Task: estimate the PBEsol + Landauer transport result for copper at the Σ19 (331)[1-10] symmetric tilt grain boundary in fcc aluminum (interstitial site, solute coverage 1.15 atoms/nm²) (remark: the same calculation in r2SCAN missed its lab check on pure metals' clean boundaries; may not be converged).
Answer: solute contribution to the specific grain boundary resistance 0.020 fΩ m², specific resistance (resistance × area) 0.358 fΩ m², R̄ 34.3 % and conductance per area from the Landauer formula 0.9570 ×10¹⁵ S/m²

Q: What does r2SCAN + Landauer transport give for Ni at the symmetric Σ11 (332)[1-10] tilt GB in face-centered cubic Cu (substitutional solute on the Cu site, 3.34 atoms nm⁻²) (remark: this method missed its lab check on pure metals' clean boundaries; the solute hardly binds there; the solute's site lies off the boundary plane; may not be converged)?
A: The solute contribution to the specific grain boundary resistance is 0.037 fΩ m², the specific resistance (resistance × area) is 0.220 fΩ m², the R̄ is 19.8 % and the conductance per area from the Landauer formula is 0.9006 ×10¹⁵ S/m².

Task: estimate the PBEsol + Landauer transport result for tantalum at a Σ3 (112)[1-10] symmetrical tilt grain boundary in face-centered cubic iridium (substitutional solute on the Ir site, 2.76 atoms nm⁻²) (remark: the same calculation in r2SCAN missed its lab check on pure metals' clean boundaries; the solute hardly binds there; the solute's site lies off the boundary plane; may not be converged).
Answer: solute contribution to the specific grain boundary resistance 0.125 fΩ m², specific resistance (resistance × area) 0.688 fΩ m², R̄ 58.1 % and conductance per area from the Landauer formula 0.8444 ×10¹⁵ S/m²

Task: estimate the PBEsol + Landauer transport result for magnesium at a Σ3 (112)[1-10] symmetrical tilt grain boundary in face-centered cubic rhodium (substitutional solute on the Rh site, 1.41 atoms nm⁻²) (remark: the same calculation in r2SCAN missed its lab check on pure metals' clean boundaries; may not be converged).
Answer: solute contribution to the specific grain boundary resistance 0.035 fΩ m², specific resistance (resistance × area) 0.420 fΩ m², R̄ 49.1 % and conductance per area from the Landauer formula 1.168 ×10¹⁵ S/m²